{"formula": "cubic NiPt3Al8", "sg": "Pm-3m", "xc": "SevenNet-0 (machine-learned potential)", "V/N [Å³ per atom]": 17.0}